First-principles data

[r2SCAN] AuSn intermetallic in I4/mmm: Vzz(Sn) = 2.08 ×10²¹ V/m², η of the EFG at Sn = 0.79
[r2SCAN] rubidium silver beryllium fluoride Rb3AgBe2F8 in P-3m1: Vzz(Ag) = -2.48 ×10²¹ V/m², η of the EFG at Ag = 0.00, Vzz(Be) = -0.25 ×10²¹ V/m², η of the EFG at Be = 0.00, size of the Be NMR quadrupolar coupling CQ = 0.314 MHz, highest NQR transition frequency for Be = 0.157 MHz